Simulation summary

* amorphous 5:1:6 indium-gallium-zinc oxide, O atom (of a hydroxyl; neighbours Zn at 2.05 Å (which has 4 O), In at 2.15 Å (4 O), Zn at 2.24 Å (5 O); H at 0.974 Å; 0.97 Å from the defect) at interstitial H (charge -1; as a hydroxyl; nearest metals Zn at 2.4 Å, Zn at 2.5 Å, In at 2.5 Å, Zn at 2.5 Å and In at 2.9 Å): r²SCAN (remark: not checked against measurements; a learned potential made the glass; metals trap two of the electrons, and in HSE06 such forms are almost never as stable as charge +1; includes a lasting rearrangement of the glass; without the cell's charged background, about 0.2 eV higher per unit of positive charge; with the core hole its sign may differ) initial-state O 1s core-level binding energy shift relative to the O average in the defect-free film 1.51 eV, defect-induced initial-state shift in the O 1s binding energy of the same atom 2.17 eV
* a-Si<sub>3</sub>N<sub>4</sub> with an areal density of 4.3 per nm² for NH<sub>2</sub> and 4.3 per nm² for NH, reaction [C3H4F3S]* + MoO2Cl2 → Cl* + [C3H4F3S]MoO2Cl at a full inhibitor layer of CF3C2H4SH (bound by CF3C2H4SH + NH2* → C3H4SF3* + NH3; 3.4 per nm²), 1.16 nm² cell: ωB97M-V//r²SCAN+rVV10 (remark: not checked against measurements; its edge-sharing tetrahedra may be unusually reactive; one patch of a glass that a learned potential made; the slab has a lower form) reaction energy from the separated reactants to the adsorbed products -0.66 eV, ΔE<sub>rxn</sub> (separated reactants → separated products) 0.39 eV
* the reaction NH3* + Br* → NH2* + HBr* on Al-terminated Al3Ta(110): r²SCAN+rVV10//rev-vdW-DF2 (remark: not checked against measurements) ΔE<sub>rxn</sub> (species adsorbed separately) 1.17 eV
* Br substituting for one Si atom at a depth of 2.7 Å in Si-terminated IrSi(011), axes b < a < c: rev-vdW-DF2 (remark: this method missed its lab check on pure metals; a whole plane shifted sideways, so it may depend on the slab's size; reference state: a whole plane shifted sideways, so it may depend on the slab's size) energy change on moving the impurity to this site from an equivalent site 4.5 Å below the surface 0.61 eV
* O vacancy with added H near the interface of amorphous Al2O3 on β-Ga2O3(-201), 1.1 Å into the amorphous Al2O3 from interface 1: HSE06 (remark: one site in one model; a lower structure may be missing; the passivant doesn't stay bonded at the defect; a nearby site is lower; a lower state of another sort isn't counted; not checked against measurements) passivation reaction energy (negative if exothermic) exchanging atoms with H2 molecules (Fermi level at mid-gap of β-Ga2O3) -0.91 eV
* Mo(110) with one threefold-site O atom per two top-layer Mo atoms (2×1 periodicity), surface Mo atom (bonded to O and 10 Mo, and to N of the adsorbate; 1.1 Å below the adsorbate-free surface's top heavy atom; one of 2 alike) beside intact adsorbed Zr(NMe2)4, coverage 0.89 per nm²: PBEsol ΔSCF on r²SCAN+rVV10 geometries (remark: its lab check passed, but had no case like this; partly dissociated, with a bond stretched by over 18%) Mo 3d5/2 core-electron binding energy (CEBE) from E<sub>F</sub> on a scale anchored to one measured line 228.13 eV, Mo 3d5/2 relative binding energy (substrate line set to zero) 0.24 eV
* α-quartz SiO2(0001) with 9.7 geminal silanols per nm², ordered monolayer of the silanetriol C4H12O3Si (O-H* + R-Si(OH)3 → O-Si(OH)2R* + H2O, R = butyl), 3.25 molecules per nm², 2 per cell: rev-vdW-DF2 (remark: this kind of calculation missed its lab check; such tilts were far too large; the silanes aren't cross-linked; includes a rearrangement of the surface) average cant angle of the tails, measured from the surface normal 41 °
* gaseous ZnH(OSiMe3), name: hydrido(trimethylsiloxo)zinc: ωB97M-V without VV10//ωB97X-D3(BJ) permanent dipole moment (PDM) 0.91 D
* HfCl<sub>4</sub>* on diamond(100)-2×1 with singly H-terminated dimer atoms, coverage 0.99 per nm², intact: CCSD(T)-corrected RPA+rSE//r²SCAN+rVV10 (remark: not checked against measurements) adsorption energy, defined as E(adsorbate/surface) − E(surface) − E(free adsorbate) -0.38 eV
* clean Si(001)-(2×1) under +3.0% biaxial strain, reaction Ga (adatom) + Si (top layer) → Ga (top layer) + Si (adatom) (an adatom's exchange into the top layer), 2.51 nm² cell: transition-state theory on RPBE//r²SCAN+rVV10 (remark: not checked against measurements; a bare dimer is flat rather than buckled in some state; on this stretched face a flat dimer may be lower) log10 of the rate coefficient for crossing the barrier, in s⁻¹, at 400 °C 1.3, log10 of the rate coefficient for crossing the barrier, in s⁻¹, at 600 °C 3.9, log10 of the rate coefficient for crossing the barrier, in s⁻¹, at 800 °C 5.5, log10 of the rate coefficient for crossing the barrier, in s⁻¹, at 1000 °C 6.6
* the gas-phase ligand exchange SiH3N(CH3)2 + SiCl4 → SiH2ClN(CH3)2 + SiHCl3: r²SCAN-D4//ωB97X-D3(BJ) (remark: not checked against measurements) reaction enthalpy ΔH<sub>r</sub> (298 K) -26.4 kJ mol⁻¹
* thermal ALD of CoAl on Al/Co-terminated CoAl(110) from Co(iPr-dad)2, then AlH(CH3)2, doses: 10 Pa for 2 s then 100 Pa for 10 s, with 5 s purges, iPr-dad: 1,4-diisopropyl-1,4-diazabutadiene: a mean-field microkinetic model on RPBE//rev-vdW-DF2 (worse than guessing on published processes) (remark: this model missed its lab check; the model has no sink for the precursor's carbon, so any that stays limits growth; no growth of CoAl, with solid C favoured; that may be false, as this functional puts deposition too far uphill) net Al growth per cycle at 100 °C 0.00 atoms/nm², net Co growth per cycle at 100 °C 0.00 atoms/nm², net Al growth per cycle at 200 °C 0.00 atoms/nm², net Co growth per cycle at 200 °C 0.00 atoms/nm², net Al growth per cycle at 300 °C 0.00 atoms/nm², net Co growth per cycle at 300 °C 0.00 atoms/nm²
* amorphous InGaZnO4 of low density (5.53 g/cm³), In atom (bonded to 5 O; to 6 O without the defect; 2.52 Å from the defect) at an O vacancy (charge +2; the missing O was bonded to 1 In, 2 Ga and 1 Zn; nearest metals Ga at 2.1 Å, Ga at 2.2 Å, In at 2.5 Å, Zn at 2.8 Å and Ga at 3.7 Å): r²SCAN (remark: such values missed their lab check, which had only other elements; a learned potential made the glass) ¹¹⁵In quadrupole coupling C_Q (eQV_zz/h) 312 MHz, η<sub>Q</sub> 0.66
* an isolated pair of neutral S atoms, lowest electronic state found, head-on collision, by centre-of-mass energy: scalar-relativistic CCSD(T) (remark: not checked against measurements) classical turning point at 1 eV 1.490 angstrom, classical turning point at 3 eV 1.442 angstrom, classical turning point at 10 eV 1.330 angstrom, classical turning point at 30 eV 1.165 angstrom, classical turning point at 100 eV 0.919 angstrom, classical turning point at 300 eV 0.651 angstrom
* monoclinic HfZrO<sub>4</sub> in Pc, point defect V<sub>Hf</sub>, polar orthorhombic phase, Hf and Zr in alternate (001) planes, charge -3, spin 1/2, about C1 symmetry, nucleus: O with 2 Zr at 2.15 to 2.31 Å, 2 Hf at 2.16 to 2.26 Å and 1 O at 2.20 Å, 2.2 Å from the atom with the most spin: r²SCAN on HSE06 geometries (remark: this charge is never the stable one) ¹⁷O C<sub>Q</sub> -2.56 MHz, net spin within the atom's Voronoi cell 0.187 electrons
* beta-Ga2O3 in C2/m, Pt on Ga's site, in its lowest form at each charge: HSE06 (remark: the supercell may bias an open shell's anisotropy; not checked against measurements) lowest eigenvalue of the elastic dipole tensor in charge state 0 (positive for lattice expansion) 4.4 eV, middle principal value of the elastic dipole tensor P<sub>ij</sub> at q = 0 (positive = expands the crystal) 5.3 eV, largest principal value of the elastic dipole tensor in charge state 0 (positive for lattice expansion) 11.6 eV
* Y-doped monoclinic Hf<sub>0.5</sub>Zr<sub>0.5</sub>O<sub>2</sub> (P21/c) with Y on 6.25% of cation sites and charge-compensating vacancies on 1.56% of O sites, clamped to the polar phase's (001) plane at +1% biaxial strain, in its own lowest orientation, one quasi-random Hf15Zr15Y2O63 cell: r²SCAN+rVV10 average Bader charge of Y 2.24 e, average Bader charge of Hf 2.72 e, average Bader charge of Zr 2.68 e, average Bader charge of O -1.36 e
* clean Si(001)-2x1, reaction GeH4(g) → GeH3* + H* (dissociative adsorption) at the two atoms of one dimer (bare Si and bare Si), 2.36 nm² cell: transition-state theory on r²SCAN+rVV10 (remark: this method missed its lab check on barriers) log10 of the reaction rate per free site in s⁻¹ from the gas at 1 Torr and 400 °C 3.4, log10 of the reaction rate per free site in s⁻¹ from the gas at 1 Torr and 600 °C 3.3, log10 of the reaction rate per free site in s⁻¹ from the gas at 1 Torr and 800 °C 3.3, log10 of the reaction rate per free site in s⁻¹ from the gas at 1 Torr and 1000 °C 3.3, log10 k<sub>ads</sub>→TS (k in s⁻¹) at 400 °C 9.9, log10 k<sub>ads</sub>→TS (k in s⁻¹) at 600 °C 10.4
* cubic Ni<sub>2</sub>ZnGe in Fm-3m, (110) top surface, current in that plane and perpendicular to [1-10], single crystal with fully diffuse surfaces: r²SCAN + a Boltzmann size-effect model (remark: not checked against measurements; its bulk resistivity comes from a calculation that missed its lab check) electrical resistivity at T = 295 K for a square cross-section interconnect line with 5 nm width 32.6 μΩ cm, electrical resistivity at T = 295 K for a square cross-section interconnect line with 10 nm width 23.6 μΩ cm, electrical resistivity at T = 295 K for a square cross-section interconnect line with 20 nm width 18.8 μΩ cm
* 4H-SiC, point defect F<sub>C</sub>, on the hexagonal site of C, net spin 1 μB at charge 0 and 0 μB at charge -1, in a metastable form at charge 0: r²SCAN (remark: such values missed their lab check) emission FWHM at 0 K for hole capture in charge state -1 0.45 eV
* a free-standing (10-10) film of 12 cation layers cut from α (corundum, R-3c) Al2O3, indexed on a 4.8 × 4.8 × 13.0 Å cell, in-plane lattice relaxed, with areas as cut, bare: LDA on r²SCAN+rVV10 geometries (remark: not checked against measurements) surface energy per unit area (mean of both faces) 2.54 J m-2, energy relative to the bulk α (corundum, R-3c) phase 406.1 meV per cation, absolute vacuum-level difference between the two surfaces 0.00 eV
* monoclinic Y<sub>2</sub>Al<sub>3</sub>Si<sub>2</sub> in C2/m, r2SCAN structure, axes b < c < a: r²SCAN + Boltzmann transport with a constant mean free path (remark: not checked against measurements) three-axis average of the transverse orbital MR at a field-mean free path product of 100 T nm 1.4 %, three-axis average of the transverse orbital MR at a field-mean free path product of 1000 T nm 45 %, longitudinal orbital MR ratio [ρ(B) − ρ(0)]/ρ(0) at Bℓ = 100 T nm, three-axis mean 0.96 %, longitudinal orbital MR ratio [ρ(B) − ρ(0)]/ρ(0) at Bℓ = 1000 T nm, three-axis mean 32 %
* the reaction cyclo[CH(SiI2)CHCHCHCH]* → (Cp)* + SiI2* on Ni-terminated δ-Ni2Si(100) (axes b < a < c): harmonic transition-state theory on rev-vdW-DF2 (remark: this method missed its lab check on barriers; a bond is so stretched that an adsorbate may be little more than its pieces) log10 k<sub>b</sub> (s⁻¹ per site, unit coverages) at 300 °C 0.8
* aqueous conversion of [Cu(C4H5O6)(H2O)5]⁺ (octahedral, doublet, ligand bound by 1 carboxyl O, protonated at alcohol O ×2 and carboxyl O) to [Cu(C4H5O6)(H2O)3]⁺ (octahedral, doublet, ligand bound by 1 alcohol OH and 2 carboxyl O, protonated at alcohol O, carboxyl O and coordinated alcohol O), balanced by liquid water; ligand, in any protonation state: L-tartrate: r²SCAN-D4/SMD//B3LYP-D4 with no outer waters (remark: not checked against measurements) standard Gibbs energy change (ΔG°, 25 °C) 2.9 kJ mol⁻¹